Computed values

AlBN2, Ge_B defect in a sheet, 1 in 8; DFT (LDA); ionization potential 3.54 eV
2H-Ag, (11-20) surface, 4.4 Å film; EAM (force field); surface energy 0.76 J/m2 [measured: Ag (Fm-3m): mean surface energy = 1.14 J/m² (crystal-vapor)]